Simulation summary

Mn₂CaGe₂(100) (space group I4/mmm, tetragonal), 5.9 Å thick film
functional: LDA
work function: 3.72 eV

NiCu5 (space group Cmmm), (010) surface, 21.2 Å film
functional: PBEsol
work function: 4.79 eV

GaSBr, point defect As(S) in a sheet, doped with 8.33% arsenic
functional: PBEsol
remark: doubtful
work function: 6.05 eV

ScGeSbTe4, neutral Te-on-Sb antisite in a sheet, 28-atom cell
functional: PBEsol
remark: doubtful
work function: 4.85 eV

Al₃Cu₂(101̄0) (space group P3̄m1, trigonal), 14.4 Å thick film
functional: PBE
work function: 4.59 eV

Cu (space group Fm-3m), (001) surface, 14.3 Å film
functional: r2SCAN
work function: 4.56 eV
measured: work function 4.6 eV (single crystal, (001) face)

W₂GeSi₃(010) (space group Amm2, orthorhombic), 6.9 Å thick film
functional: PBEsol
work function: 4.42 eV

Fe3Al (space group Fm-3m), (110) surface, 6.1 Å film
functional: PBE
work function: 4.69 eV

W₂NbSi₆(001) (space group Fmmm, orthorhombic), 20.5 Å thick film
functional: rev-vdW-DF2
work function: 4.63 eV

PdPtGe₂(010) (space group Pmc2₁, orthorhombic), 6.2 Å thick film
functional: AM05
work function: 4.70 eV

tetragonal WSi₂(001), 7.8 Å thick film
functional: PW91
work function: 4.55 eV
measured: WSi2 (I4/mmm): work function 4.62 eV

CsCl-type CuY(110), 7.3 Å thick film
functional: PBEsol
work function: 3.24 eV

Bi₂Pt(100) (space group I4/mmm, tetragonal), 6.8 Å thick film
functional: PBEsol
work function: 4.38 eV

MnCrGe2 (space group Fm-3m), (110) surface, 8.2 Å film
functional: LDA
work function: 4.81 eV

ReWS₃Te (space group P2₁/m, monoclinic), ultrathin sheet, 2L
functional: rVV10
work function: 4.06 eV

NiCoHfSi₂(100) (space group I4̄m2, tetragonal), 3.7 Å thick film
functional: PBE
work function: 4.41 eV